V_Al^0 (site 1 of 2) in montebrasite (AlHLiO5P) (pure-element reservoirs, 36-atom supercell) was studied in r2SCAN+rVV10, where its energy of formation equals 13.90 eV. The (001) surface of SrTlO$_{2}$Br (P2$_{1}$/m) (16.4-Å-thick slab) was studied in optPBE-vdW, where its calculated minimum direct band gap equals 1.934 eV. Within PET-MAD-S 1.6 (machine-learned potential), the (010) surface of In2Te (Cmcm) (19.4 Å film) is found to have a surface energy γ of 0.38 J/m^2. Within PBEsol, TiPt$_{3}$CuAg (Pm) is found to have an atomic volume of 14.6 Å^3/atom. IrCoAl$_{2}$ (P4/mmm) was studied in r²SCAN (remark: doubtful), where its electronic density of states near the Fermi level (within about 0.4 eV) equals 0.218 states/eV per atom, its degree of spin polarisation around E$_{F}$ equals 27.62 % and its max. atomic spin moment m$_{s}$ equals 0.876 μ_B. A neutral erbium vacancy (V_Er) in ErPd3S4 (Pm-3n, no. 223) (pure-element reservoirs, 32-atom supercell) was studied in PET-OMat-S (machine-learned potential), where its energy of formation equals 4.70 eV. A neutral Al vacancy (site 3 of 4) in ScHf3Al8 (P3m1) (36-atom cell) was studied in HSE06, where its electronic density of states near the Fermi level (within about 0.4 eV) equals 0.419 states/eV per atom. CaAg2Si2 (Fmmm) was studied in r²SCAN, where its cell parameter a equals 6.011 Å, its lattice constant b equals 6.016 Å, its c equals 10.54 Å, its calculated density equals 5.439 g/cc, its ⟨d$_{NN}$⟩ equals 2.595 Å and its mean Si–neighbor distance (5 nearest neighbors) equals 2.535 Å. Within MACE-MPA-0 (machine-learned potential), HfTiCrIr (I4/mmm) is found to have a ΔH$_{f}$ of -0.45 eV per atom. Au$_{3}$Ag$_{2}$Sn$_{2}$ (C2/m) was studied in PBEsol, where its atomic volume equals 19.0 Å^3/atom. The (001) surface of NbMn$_{4}$P$_{2}$ (P4$_{2}$/mnm) (9.0-Å-thick slab) was studied in r2SCAN+rVV10, where its electronic density of states near the Fermi level (within about 0.4 eV) equals 0.987 states/eV per atom. The (11-20) surface of SrNiF$_{6}$ (R-3m) (7.1-Å-thick slab) was studied in HSE06, where its ionization energy equals 10.92 eV. CsZnInP2 (C2/m) was studied in r2SCAN+D3(BJ)-ATM, where its ΔH$_{f}$ equals -0.46 eV per atom. Within r²SCAN, the (100) surface of PdTe$_{5}$ (P2/m) (5.1-Å-thick slab) is found to have an ionization energy of 5.11 eV. As substituting for Si in MoIrSi (Pnma) (1 in 8) was studied in HSE06 (remark: doubtful: the cell isn't fully relaxed), where its substitution energy E$_{sub}$ equals 1.25 eV. The (11-20) surface of FrLuS$_{2}$ (P6$_{3}$/mmc) (7.9-Å-thick slab) was studied in PET-MAD-S 1.6 (machine-learned potential), where its surface energy γ equals 0.45 J/m^2.